Compound & Symmetry & Case & Method & Formation energy [eV] \\
\hline
Ba₃As₂P & P6̄2m & neutral interstitial O atom, 36-atom supercell, referenced to the pure elements & PBEsol & -3.28 \\